With DSH, we obtain for a neutral Cl vacancy in Cs2MnCl6 (No. 225) (cell size N_atoms = 36) a calculated energy of the lowest unoccupied state relative to the highest occupied state of 2.998 eV, a cell spin magnetic moment of 13 μB and a maximum local spin moment of 4.122 μB. With r2SCAN+D4, we obtain for SrH2S2 (No. 164) a calculated direct band gap of 4.260 eV. Calculations on WTi2IrO8 (No. 35) with optPBE-vdW yield a near-Fermi-level density of states (DOS, window half-width ≈ 0.4 eV) of 0.248 states/eV per atom. Calculations on CaSnF6 (Fm-3m) with DD-r2SCANH yield a calculated widest DOS gap near the Fermi level EF of 12.47 eV and a calculated energy of the lowest unoccupied state relative to the highest occupied state of 12.47 eV. With HSE06 hybrid DFT, we obtain for a substitutional Ge impurity at the As site (next to 4 Ga) in Ga4BAs5 (No. 82) (sublattice concentration 1/15) (remark: doubtful: it includes the strain energy of another functional's geometry) a substitution energy E_sub of 1.82 eV. Calculations on iron antimonate (No. 65) with r2SCAN meta-GGA yield an a-axis lattice constant of 6.472 Å, a cell length b of 6.706 Å, a lattice constant c of 3.077 Å, a D_calc of 6.009 g/cm3, a mean distance to the closest neighbouring atom of 1.982 Å and a mean Sb–neighbor distance (6 nearest neighbors) of 1.992 Å. In the lab, FeSbO4 (rutile, P42/mnm) shows a density of 6 g/cm³ (powder). With PBEsol+DMFT, we obtain for the (0001) surface plane of Mg2CoSn (No. 194) (thickness t = 8.6 Å) a highest long-lived on-site d-electron moment in the paramagnetic (PM) phase of 0.184 μB, a largest instantaneous d-shell moment m_inst of 1.325 μB and a quasiparticle mass renormalization of 1.356. Calculations on a neutral Mg vacancy in Mg2GdNi9 (No. 166) (cell size N_atoms = 36) with r2SCAN meta-GGA yield a near-Fermi-level density of states (DOS, window half-width ≈ 0.4 eV) of 0.914 states/eV per atom, a near-EF spin polarization of -42.09 %, a cell spin magnetic moment of 30.73 μB and a maximum local spin moment of 6.752 μB. With r2SCAN+SOC, we obtain for a neutral Zr-on-Hf antisite defect in Hf2Zr3Sb3 (No. 193) (cell size N_atoms = 32) a near-Fermi-level density of states (DOS, window half-width ≈ 0.4 eV) of 0.778 states/eV per atom. With r2SCAN meta-GGA, we obtain for an isolated sheet of ordered ZrSe1.5Te0.5 an a-axis lattice constant of 6.694 Å, a cell length b of 7.735 Å and an out-of-plane distance between the outermost atoms of 3.381 Å. Calculations on a substitutional Al impurity at the Hg site (site 2 of 2) in Hg2GeTe4 (No. 82) (sublattice concentration 1/10) with HSE06 hybrid DFT (remark: doubtful: it includes the strain energy of another functional's geometry) yield a substitution energy E_sub of -0.31 eV. With DFT (PBEsol), we obtain for the (11-20) surface plane of UCu2P2 (No. 164) (thickness t = 7.7 Å) (remark: doubtful) a total magnetic moment per atom of 0.40 Bohr magnetons per atom. Calculations on the (100) surface plane of Ca6AuAg (No. 139) (thickness t = 7.8 Å) with DFT (PBEsol) yield a surface energy γ of 0.58 J m⁻². Calculations on V substituting for Te in Fr4TeO5 (I4) (1 in 4) with DD-RSH-CAM yield a cell spin magnetic moment of 1 μB. With PET-OMAD-S (machine-learned potential), we obtain for neutral H at an interstitial site in Sn5Si2Ge7 (No. 160) (42-atom simulation cell, with respect to the elemental phases) a formation enthalpy of 0.93 eV. Calculations on Cu2AlGaSe2Te2 (No. 5) with GW (G0W0@r2SCAN) yield a calculated band-gap energy of 1.20 eV.